Calculated properties

Calculations on a freestanding HfO₂ membrane with (100) faces and 6 cation layers, derived from the monoclinic P21/c polymorph (1 × (2 N replacing 3 O) per surface in a 27 Å² cell) with HSE06 on r²SCAN+rVV10 geometries (remark: this method missed its lab check; the k-mesh can miss a band edge) yield an ionization energy (IE) from the bulk VBM to the higher of the two faces' vacuum levels of 6.69 eV and an ionisation energy I from bulk Ev at the face with lower E_vac of 6.57 eV. Calculations on a slab model of the orthorhombic Pca21 ZrO₂ (100) surface (free-standing, 6 cation layers) (polar axis: c, surface substitution: one O by 2 Cl, substitutions per face: 1, cell area: 26 Å²) with r²SCAN+rVV10 (remark: not checked against measurements; the k-mesh can miss a band edge) yield an ionisation potential averaged over the two faces of 8.34 eV, an electron affinity χ (two-surface average) of 4.44 eV and a calculated electronic band gap (counting any surface states) of 3.9 eV.